| compound | space group | system | theory | remark | result |
|---|---|---|---|---|---|
| tetragonal O$_5$VW | #107 | same cell size and shape as SnWO$_5$ | r²SCAN | - | average nearest-neighbour interatomic distance 1.897 angstrom; avg. NN distance at the V site (5 neighbors) 1.929 angstrom |
| rhombohedral CoCuNi$_2$ | #160 | +2.4% strain along [11-20], no Poisson relaxation | PBE | - | average nearest-neighbour interatomic distance 2.483 angstrom; smallest first-neighbour distance of nickel 2.460 angstrom; distance from nickel to the furthest atom in its first coordination sphere 2.557 angstrom |
| orthorhombic Si$_5$Sn | #38 | same cell size and shape as GeSi$_5$ | PBE | - | average nearest-neighbour interatomic distance 2.341 angstrom; avg. NN distance at the Sn site (4 neighbors) 2.558 angstrom |
| monoclinic MgO$_3$Zn$_2$ | #12 | +1.5% biaxial strain in (001), no Poisson relaxation | PBEsol | - | average nearest-neighbour interatomic distance 2.139 angstrom; smallest first-neighbour distance of oxygen 2.130 angstrom; distance from oxygen to the furthest atom in its first coordination sphere 2.170 angstrom |
| cubic Laves phase Pd$_2$Sr | - | same cell size and shape as CaPd$_2$ | r²SCAN | - | average nearest-neighbour interatomic distance 2.872 angstrom; avg. NN distance at the Sr site (16 neighbors) 3.219 angstrom |
| monoclinic Al$_2$InO$_6$Sc | #14 | +1% biaxial strain in (001), no Poisson relaxation | PBE | - | average nearest-neighbour interatomic distance 1.856 angstrom; smallest first-neighbour distance of oxygen 1.785 angstrom; distance from oxygen to the furthest atom in its first coordination sphere 1.857 angstrom |
| rhombohedral Li$_2$NbO$_6$Ta | #146 | [1-100]–[11-20] shear strain: +3% | PBEsol | - | average nearest-neighbour interatomic distance 1.925 angstrom; smallest first-neighbour distance of oxygen 1.886 angstrom; distance from oxygen to the furthest atom in its first coordination sphere 2.309 angstrom |
| monoclinic HfO$_8$Ti$_3$ | #12 | [001]–[010] shear strain: +3.6% | r²SCAN | - | average nearest-neighbour interatomic distance 1.960 angstrom; smallest first-neighbour distance of hafnium 2.047 angstrom; distance from hafnium to the furthest atom in its first coordination sphere 2.070 angstrom |
| Pb$_3$S$_8$Zr | - | two-dimensional (2D) nanosheet | PBE | - | average nearest-neighbour interatomic distance 2.647 angstrom; z$_{max}$ − z$_{min}$ of the atomic positions 3.138 angstrom; lattice parameter a 3.784 angstrom; lattice constant b 13.33 angstrom; avg. NN distance at the Pb site (6 neighbors) 2.701 angstrom |
| tetragonal GeS$_2$SiZr$_2$ | #115 | +1.6% biaxial strain in (001), no Poisson relaxation | PBEsol | - | average nearest-neighbour interatomic distance 2.647 angstrom; smallest first-neighbour distance of germanium 2.558 angstrom; distance from germanium to the furthest atom in its first coordination sphere 2.842 angstrom |
| Ge2N2O | Imm2 | - | PBEsol | doubtful | average nearest-neighbour interatomic distance 1.793 angstrom |
| rhombohedral CdHgS$_2$ | #160 | +1% strain along [11-20], no Poisson relaxation | PBE | - | average nearest-neighbour interatomic distance 2.583 angstrom; smallest first-neighbour distance of cadmium 2.577 angstrom; distance from cadmium to the furthest atom in its first coordination sphere 2.581 angstrom |